Q: What does ωB97M-V without VV10//ωB97X-D3(BJ) give for gaseous Ta(O)Me3 (name: trimethyloxotantalum)?
A: The electric dipole moment is 3.13 D.

Task: estimate the PBEsol on r2SCAN geometries result for manganese on a platinum site at a coherent twin boundary (CTB) on (111) in Pt [Fm-3m] (remark: not checked against measurements).
Answer: ΔE_seg (site adjacent to the fault plane, nearest position, negative = segregation favored) 0.023 eV and segregation energy at the lowest-energy site near the fault (negative = bound) -0.019 eV

Q: What does r2SCAN meta-GGA give for C-doped tetragonal ZrO2 (P42/nmc) with 3.12% of the cation sites substituted (cell and ions relaxed to zero stress, single Zr31CO64 SQS cell) (remark: not checked against measurements)?
A: The short lattice constant of the pseudocubic cell is 5.097 angstrom, the intermediate pseudocubic lattice parameter is 5.097 angstrom and the pseudocubic long-axis length is 5.219 angstrom.

Task: estimate the ωB97M-V/C-PCM//B3LYP-D4 result for Si-Ge cleavage by aqueous HF/HCl in a SiH2(GeH3)-GeH3 cluster representing SiGe (reactants plus 3 explicit H2O, preformed etchant complex conc. 1 M, direct non-adduct route) (remark: this method missed its lab check).
Answer: Gibbs free energy of the reactant complex relative to the separated reactants at 25 °C 56.7 kJ mol⁻¹, relative Gibbs energy of the TS at 25 °C (Si-F formation, Si-Ge cleavage and 3 H transfers, separated reactants = 0) 137.7 kJ mol⁻¹ and free energy of the product complex with respect to the isolated reactants at 25 °C -37.6 kJ mol⁻¹